* V_As–F complex near the interface of Al$_2$O$_3$ with In-terminated InAs(001), depth 2.0 Å in InAs from interface 1, upper cation-terminated InAs(001)/Al$_2$O$_3$ interface: HSE06 (remark: one site in one model; one charge is only metastable; includes a wider rearrangement of the stack; its depth differs with its charge; this method missed its lab check) ε(+2/+1) − E$_{VBM}$, InAs 0.75 eV, ε(+2/0) − E$_{VBM}$, InAs 0.61 eV, ε(+1/0) − E$_{VBM}$, InAs 0.47 eV
* In_As near the HfO$_2$/In-terminated InAs(001) interface, distance into InAs from interface 1 of 8.2 Å, interface 1 being the upper (001) face of InAs with cation termination, against HfO$_2$, neighbours 4 In: r2SCAN (remark: one site in one model; one charge is only metastable; not converged with the cell's size; the same calculation in HSE06 missed its lab check) ε(+2/+1) − E$_{VBM}$, InAs -0.19 eV